First-principles data

We ran DFT (r2SCAN) on BaMg2NiIn in P4/mmm and found that its average Bader volume per Ba atom is 30.7 Å³, its average Bader volume per Mg atom is 12.2 Å³, its average Bader volume per Ni atom is 39.5 Å³ and its average Bader volume per In atom is 33.3 Å³.